## zinc manganese oxide (Zn6MnO8) (space group Fm-3m)
PBE+U results
volume: 10.2 Å^3/atom

## yttrium scandium indium nitride (YScInN3) (space group Imm2)
PET-OMAD-S (machine-learned potential) results
volume: 12.7 Å^3/atom